Pb2Sn2SeTe2S (Pm) was studied in r2SCAN meta-GGA (remark: doubtful: it includes the strain energy of another functional's geometry), where its formation energy referenced to the R3m phases of Pb<sub>2</sub>Sn<sub>2</sub>SeTe<sub>3</sub> and Pb<sub>2</sub>Sn<sub>2</sub>SeS<sub>3</sub> equals 22.13 meV/atom.